Calculated properties

We ran r2SCAN meta-GGA on Y2ScN3 (space group P-3m1, No. 164) and found that its modulus of rigidity (G) is 134 GPa, its elastic modulus is 322 GPa, its Poisson ratio is 0.20, its theoretical density is 5.41 g/cm³, its bulk modulus −V(∂P/∂V) is 181 GPa and its universal elastic anisotropy index is 0.03.

When Ba4YSn3O12 (space group Im-3m, No. 229) is calculated with r2SCAN meta-GGA (remark: metallic, and in good metals electrons carry most of the heat), the B/G is 1.76, the speed of sound (longitudinal) is 6.18 km/s, the shear wave velocity is 3.51 km/s, the average sound velocity is 3.91 km/s, the Debye characteristic temperature is 473 K and the κ_min is 1.2 W/m-K.